DFT results

francium potassium ytterbium chloride Fr2KYbCl6 in Fm-3m, no. 225 by r²SCAN+rVV10 -> energy above the ground-state hull 0.0 meV per atom, volumetric mass density 4.31 g cm⁻³, formation energy with SOC -2.428 eV per atom
intermetallic TiNi2Pt8 in C2/m, no. 12 by r2SCAN -> E_f -0.37 eV per atom
intermetallic V6CrAl in Pm-3, no. 200 by r2SCAN -> perceptual lightness L* 83, a* (CIELAB colour) 0.00, color parameter b* 5, chroma C* 5
sodium cadmium zirconium sulfide Na2CdZrS4 in P2/m, no. 10 by HSE06 -> calculated band gap 1.65 eV
intermetallic Sc6MgZr in P4/mmm, no. 123 by r2SCAN -> E_f 0.05 eV per atom
CsVO(PO4) in P212121, no. 19 by r²SCAN+U -> Pugh's ratio B/G 2.01, P-wave velocity VP 3.67 km/s, shear wave velocity 2.01 km/s, vm 2.24 km/s, θD 257 K, amorphous limit of the lattice thermal conductivity 0.64 W/mK
intermetallic LaMgPd2Zn in I-4m2, no. 119 by r2SCAN -> cell volume per atom 20.2 A^3/atom
low-temperature CrI3 by r²SCAN+U+rVV10 -> electron occupation of the 3d subshell per chromium atom 4.7, occupied Cr 3d band center relative to the valence band maximum -2.44 eV, electron occupation of the 5p subshell per iodine atom 5.2, occupied I 5p band center relative to the valence band maximum -2.06 eV
cesium cerium cadmium selenide CsCeCdSe3 in Cmcm, no. 63 by r²SCAN+rVV10 -> shear modulus μ 15.3 GPa, elastic modulus 37.9 GPa, ν 0.24, volumetric mass density 5.24 g cm⁻³, bulk modulus B 23.0 GPa, universal anisotropy index A^U 1.4 [experiment: density = 5.233 g/cm³ (orthorhombic, 153 K, calculated from X-ray cell)]
Sr5Ge2Bi2 in Cmce, no. 64 by r²SCAN+rVV10 -> average Sr Bader charge 1.35 e, average Ge Bader charge -1.45 e, average Bi Bader charge -1.93 e
barium cobalt oxide BaCoO3 in C2, no. 5 by r²SCAN+U -> Nv at 300 K 1.1e+20 cm⁻³, valence-band separation Ev1 − Ev2 within the VBM spin channel 0.05 eV, magnitude of the VBM offset between spin channels 0.11 eV
cesium gold telluride CsAuTe in Pmma, no. 51 by r²SCAN+rVV10 -> first-order pressure coefficient of the electronic gap -48.4 meV/GPa, calculated slope of Eg versus the natural logarithm of volume 0.81 eV, calculated dE_g^dir/d ln V 0.81 eV, bulk modulus B 16.8 GPa